First-principles data

transition-state theory on ωB97M-V//r²SCAN+rVV10 with a CCSD(T) cluster correction predicts that the ligand transfer F* + AlCl(CH3)2 → CH3* + AlFCl(CH3), which hands CH3 to a top Si atom (originally bonded to 3 O and 1 F) on a-SiO2 with an areal fluorine density of 4.1×10¹⁴ cm⁻² (periodic surface cell, 1.45 nm² in area) (remark: r2SCAN+rVV10 missed its lab check on barriers; a higher saddle may lie on the way; one patch of a glass that a learned potential made) has a log10 of the rate of crossing the barrier in s⁻¹ (from the gas at 1 Torr, per free site, 150 °C) of -9.1, a log10 of the rate of crossing the barrier in s⁻¹ (from the gas at 1 Torr, per free site, 250 °C) of -7.5, a log10 of the rate of crossing the barrier in s⁻¹ (from the gas at 1 Torr, per free site, 350 °C) of -6.4, a log10 of the rate constant of crossing the barrier in s⁻¹ (from the adsorbed state, 150 °C) of -5.5, a log10 of the rate constant of crossing the barrier in s⁻¹ (from the adsorbed state, 250 °C) of -2.4 and a log10 of the rate constant of crossing the barrier in s⁻¹ (from the adsorbed state, 350 °C) of -0.2.
transition-state theory on r²SCAN+rVV10 predicts that the reaction Si3H8(g) + H* → Si2H5* + SiH4(g) (exchange with a surface group; the molecule's Si atom gives one of its own H atoms to the leaving group, and takes the surface's) at a surface Si atom that is rebonded to a step on H-covered Si(001)-2×1 with rebonded SB steps (4.73 nm² cell) (remark: not checked against measurements) has a log10 of the rate of crossing the barrier in s⁻¹ (from the gas at 1 Torr, per free site, 400 °C) of -9.4, a log10 of the rate of crossing the barrier in s⁻¹ (from the gas at 1 Torr, per free site, 600 °C) of -6.9, a log10 of the rate of crossing the barrier in s⁻¹ (from the gas at 1 Torr, per free site, 800 °C) of -5.3, a log10 of the rate of crossing the barrier in s⁻¹ (from the gas at 1 Torr, per free site, 1000 °C) of -4.1, a log10 of the rate constant of crossing the barrier in s⁻¹ (from the adsorbed state, 400 °C) of -1.0 and a log10 of the rate constant of crossing the barrier in s⁻¹ (from the adsorbed state, 600 °C) of 2.1.
transition-state theory on ωB97M-V//r²SCAN+rVV10 with a CCSD(T) cluster correction predicts that the reaction Si2H6(g) + H* → Si2H5* + H2(g) (exchange with a surface group; the molecule's Si atom gives one of its own H atoms to the leaving group, and takes the surface's) at a surface Ge atom next to Si on Si(001)-2x1:H (slab model with a 2.36 nm² lateral cell) (remark: not checked against measurements) has a log10 of the rate of crossing the barrier in s⁻¹ (from the gas at 1 Torr, per free site, 400 °C) of -11.0, a log10 of the rate of crossing the barrier in s⁻¹ (from the gas at 1 Torr, per free site, 600 °C) of -7.5, a log10 of the rate of crossing the barrier in s⁻¹ (from the gas at 1 Torr, per free site, 800 °C) of -5.3, a log10 of the rate of crossing the barrier in s⁻¹ (from the gas at 1 Torr, per free site, 1000 °C) of -3.8, a log10 of the rate constant of crossing the barrier in s⁻¹ (from the adsorbed state, 400 °C) of -3.6 and a log10 of the rate constant of crossing the barrier in s⁻¹ (from the adsorbed state, 600 °C) of 0.4.